crystal & space group & case & theory & remark & result \\
\hline
In3GaTe2Se2 & P3m1 & -1.6% biaxial strain in the (0001) plane & PBE+D3(BJ) & doubtful: the gap is so narrow that the bands may be crossed or inverted & theoretical energy band gap 0.07 eV \\
γ-titanium aluminide & P4/mmm & - & PBEsol & without LO-TO splitting & top zone-centre optical mode 312 cm^-1 \\
rhombohedral InAlPSb & R3m & -1% biaxial strain in the (0001) plane & PBEsol & - & wavenumber of the lowest-lying optical phonon at the Brillouin zone centre (negative if imaginary) 48.58 cm^-1 \\
tetragonal K4HI3 & P4/mmm & - & PBEsol & - & me* 0.38 m_0 \\
Ti3NiSi4 & Pm & - & PBEsol & - & shortest Si–neighbor distance in the first coordination shell 2.274 Å; longest Si–X distance (X = first-shell neighbor) 3.036 Å \\
trigonal Al4TeSe2S & P3m1 & +0.75% biaxial strain in the (0001) plane & PBE+D2 & - & theoretical energy band gap 0.86 eV \\
hexagonal Hg6PAs & P-6m2 & at 1 GPa & PBE+D3(BJ) & - & volume per atom 21.8 Å³ per atom \\
tetragonal HZO & P-4m2 & +1.6% biaxial strain in the (110) plane, other dimensions held & PBEsol & - & E(ε) − E(0) 7.272 meV atom⁻¹; mean in-plane stress (negative in compression) 6.892 GPa \\